Calculated properties

With r2SCAN+rVV10, we obtain for monoclinic ZrW2S5Se in Cm, monoclinic (at 1.5 GPa) a lowest zone-center optical phonon frequency (negative if imaginary) of 57.67 cm⁻¹. With HSE06, we obtain for CsRb2KH4 in Cmmm a theoretical band gap of 3.54 eV. With PBEsol, we obtain for trigonal ScLaAl2Si2 in P-3m1, trigonal a lowest zone-center optical phonon frequency (negative if imaginary) of 109.0 cm⁻¹, a phonon resistivity ρph perpendicular to c at T = 300 K of 23.83 μΩ·cm, a phonon-limited electrical resistivity ρc at 300 K of 38.97 μΩ·cm, an electron-phonon interaction constant lambda of 0.197 and an average distance an electron travels between collisions at 300 K of 11.41 nm. Calculations on InGaAl2N4 in R-3m with revTPSS yield a theoretical band gap of 2.29 eV.